DFT results

With r²SCAN, we obtain for Ta6Ni16Ge3Si4 [I4/mmm] an average volume per atom of 12.2 Å³/atom.

With GGA-PBEsol, we obtain for Ag3Sb [P63/mmc] an elastic shear modulus of 21 GPa and an E-modulus of 60 GPa.

With HSE, we obtain for CsPd2Sb [Pmmn] a calculated band gap Eg of 0.00 eV.

With an optimally tuned hybrid (PBE-based, with a spin-orbit correction), we obtain for BiSc2SbO8 [P2/c] a calculated difference between the minimum direct gap and the fundamental gap with the optimally tuned hybrid functional of 0.00 eV.

Calculations on Th2Pd2Sn [P4/mbm] with DFT-LDA yield an incompressibility of 125 GPa.

Calculations on a (0001) slab of Ag3Sn5P6 [R3m] with r²SCAN yield a surface energy γ of 0.27 J/m².

With RPBE, we obtain for the (10-14) surface of NpHfC2 [R-3m] an adsorption energy of intact N2 (RPBE) of -0.15 eV.

Calculations on Zn4Be6Ge3Si7N20 [Pm] (carriers: holes) with HSE yield a HSE06 hole effective mass along the lightest direction of 0.49 mₑ, a density of states effective mass of holes calculated with the HSE06 hybrid functional of 1.54 mₑ, an assured m*_DOS,h (HSE06) of 1.54 mₑ, a p-type Fermi surface complexity factor calculated with the HSE06 hybrid functional of 1.4, an assured HSE06 complexity factor for holes of 1.4 and a smallest HSE06-calculated vertical energy distance from the hole band to the next band near the VB edge of 0.08 eV.

With rev-vdW-DF2, we obtain for Mg6Zn4In3Te14 [P-3m1] a calculated density of 4.94 g/cc, a decomposition energy ΔEd (compound minus competing phases) of 49 meV atom⁻¹ and a total DOS at the Fermi energy of 0.19 per eV per atom.

Calculations on W4O3TeF16 [P1] with r²SCAN yield a net spin moment of 0.00 Bohr magnetons per atom.

With HSE, we obtain for Mg2NiS2O6F8 [C2/m] a calculated Eg (direct) of 2.44 eV.

Calculations on Rh4Pd4Zn6Te [P4mm] with r²SCAN yield a formation energy from the elements of -0.46 eV atom⁻¹.

With r²SCAN, we obtain for TaNbSi [P4/mbm] a net spin moment of 0.00 Bohr magnetons per atom.

Calculations on Al2SnS4 [I4] with r²SCAN yield an elastic shear modulus of 22 GPa and an E-modulus of 52 GPa.

Calculations on CsHg4In2Ga3Se6S6 [P1] with r²SCAN yield a net spin moment of 0.00 Bohr magnetons per atom.

Calculations on Ca4CdO5 [I4/m] with a search for surface states (r²SCAN) (remark: may differ on a face or cut of like energy) yield a calculated surface Eg with a semi-local functional of 3.08 eV.

Calculations on Ti2Cd2B3 [Cmcm] with r²SCAN+rVV10 yield a calculated band gap Eg of 0.00 eV.

With r²SCAN+rVV10, we obtain for a (110) slab of Cd5In6Al4S20 [I-4] (remark: perhaps lowered by a distortion) a surface energy γ of 0.83 J/m².

With r²SCAN, we obtain for a (001) slab of HfPt5Al2 [I4/mmm] a workfunction of 3.64 eV.

With r²SCAN+U, we obtain for Mg8CdMo15O32 [Cm] an elastic shear modulus of 44 GPa and an E-modulus of 122 GPa.

Calculations on a (010) slab of SiAsS [P2221] with HSE06, as a correction to r²SCAN+rVV10 yield an ionization energy I from DFT-HSE06 of 6.22 eV and a depth of the HSE06 conduction band minimum below the vacuum level of 3.45 eV.

Calculations on ordered AlSb0.5As0.5 [R3m] with QSGW yield a calculated band gap Eg of 1.71 eV.

With HSE, we obtain for IrB6O12 [R-3] a calculated band gap Eg of 2.18 eV.

Calculations on Ni4GaSi7 [I41/a] with r²SCAN yield an elastic shear modulus of 74 GPa and an E-modulus of 193 GPa.

With r²SCAN+rVV10, we obtain for Al3SbTe3 [R3m] a calculated density of 4.55 g/cc, a decomposition energy ΔEd (compound minus competing phases) of 33 meV atom⁻¹ and a cohesive energy of 3.49 eV atom⁻¹.

With r²SCAN, we obtain for GdRh3 [R-3m] a calculated density of 11.20 g/cc, a decomposition energy ΔEd (compound minus competing phases) of 5 meV atom⁻¹, a cohesive energy of 5.64 eV atom⁻¹ and a total DOS at the Fermi energy of 0.92 per eV per atom.

When AgGaTe2 (I-42d) is measured, the density is 6.05 g/cm³ (chalcopyrite, X-ray) and the cohesive energy is 2.81 eV per atom (mass spectrometry). Calculations on chalcopyrite AgGaTe2 with r²SCAN+rVV10 yield a calculated density of 5.96 g/cc and a cohesive energy of 3.10 eV atom⁻¹.

With RPBE, we obtain for the (001) surface of Mn6Ge [C2/m] (remark: relaxed again to an a axis 9% shorter than its try's) a ΔE_H (RPBE) of -0.39 eV, a ΔE_N (RPBE) of -1.16 eV and a RPBE adsorption energy difference E_ads(H) − E_ads(N) of 0.77 eV.

With r²SCAN+rVV10, we obtain for a (110) slab of Cs3Ga7Ge6As4 [F-43m] a surface energy γ of 0.81 J/m².

With r²SCAN+rVV10, we obtain for a (100) slab of LaSe2 [P21/c] a surface energy γ of 0.65 J/m².

With DD-RSH-CAM, we obtain for MgV2O6 [P-31m] a calculated Eg^dir − Eg (DD-RSH-CAM) of 0.06 eV.

Calculations on La2YAl2N3 [I4/mmm] with a learned potential, on a structure that the potential relaxed and DFT didn't yield a volume of the MLFF-optimized structure without DFT optimization of 17.04 Å³/atom, a formation energy from a machine-learning potential on its own relaxed structure without DFT relaxation of -1.196 eV atom⁻¹ and an energy relative to competing phases from a machine-learning potential, on a geometry optimized with the potential but not with DFT of 178 meV atom⁻¹.